compound  symmetry  case  theory  remark  result
Sr$_2$ZrPbO$_6$  P4/mmm, #123  on the lattice of Ba2ZrPbO6  HSE06@PBE  -  computed E$_g$ (direct) 3.008 eV
BaPO$_3$  P2$_1$/c, #14  -  AM05  -  computed E$_g$ (direct) 5.314 eV
SnSc$_2$Te$_4$  -  2D form  GGA-PBEsol  without LO-TO splitting  highest optical phonon frequency at Γ 238 cm^-1
quartz (SiO$_2$)  P3$_1$21, #152  +0.75% biaxial strain in the (0001) plane  PET-OMAD-S (machine-learned potential)  -  lowest ω$_{opt}$(Γ) (< 0 if imaginary) 117.4 cm^-1
IrTe$_2$  P-3m1, #164  -  r2SCAN+rVV10  -  density of states at the Fermi level 0.636 states/eV per atom; mean Fermi speed 5.396 10⁵ m/s
cubic NbC  -  -4.5% biaxial strain in the (111) plane  MACE-MPA-0 (machine-learned potential)  -  lowest ω$_{opt}$(Γ) (< 0 if imaginary) 480.3 cm^-1
In$_5$Ga$_3$Te$_8$  P3m1, #156  -  r2SCAN+D3(BJ)  -  D$_{calc}$ 5.542 g/cm3; mean nearest-neighbor separation 2.716 Å; lattice parameter a 4.220 Å; lattice parameter c 35.05 Å; ⟨d⟩ from the Te site to its 3 NNs 2.783 Å
Mg6STe5  Cm  -  WC  -  hole effective mass m$_h$* harmonically averaged over directions 0.488 m_e
MnPd$_5$Ni$_6$  P4/mmm, #123  -  MACE-MPA-0 (machine-learned potential)  -  V/N 13 Å³/atom
Si$_7$C$_9$  Pmm2, #25  at 1 GPa  r2SCAN+rVV10  -  lattice parameter a 6.123 Å; unit-cell edge length b 6.339 Å; lattice parameter c 5.331 Å; D$_{calc}$ 2.446 g/cm3; mean nearest-neighbor separation 1.683 Å; shortest C–neighbor distance in the first coordination shell 1.505 Å
Cd$_2$SeTe  R3m, #160  +2% biaxial strain in the (0001) plane  HSE06@PBE  -  computed bandgap 0.8 eV
GeSi$_4$  R3m, #160  -  GGA-PBEsol  -  lowest ω$_{opt}$(Γ) (< 0 if imaginary) 61.54 cm^-1
Ta$_3$GeO$_8$  I-42m, #121  -  r²SCAN  -  computed bandgap 0.0 eV
CuSnTeSe  R3m, #160  -  PET-OMat-S (machine-learned potential)  without LO-TO splitting  highest optical phonon frequency at Γ 149 cm^-1
BaSrRuO$_4$  I4mm, #107  -1% biaxial strain in the (001) plane  GGA-PBEsol  -  density of states within about 0.2 eV of the Fermi energy 0.485 states/eV per atom; strain energy 3.031 meV atom⁻¹; avg. in-plane stress (+ = tension) -3.500 GPa
SiMo4Ge7  Pm  -  rev-vdW-DF2  -  density of states within about 0.4 eV of the Fermi energy 0.150 states/eV per atom